Calculated properties

(010) LiYMo6Se8 surface (space group P1)
functional: r2SCAN meta-GGA
γ_surf: 0.3 J m-2

(211) Hg2Ta2O7 surface (space group Fd-3m)
functional: r2SCAN+rVV10
γ_surf: 1.4 J m-2

Ba3AuI5 (space group P-6m2)
functional: HSE06 hybrid DFT
calculated smallest valence-to-conduction band separation at the same k-point: 2.69 eV
calculated band gap including spin-orbit coupling: 2.56 eV

(116) Li7BiS2 surface (space group I4/mmm)
functional: r2SCAN+rVV10
γ_surf: 0.5 J m-2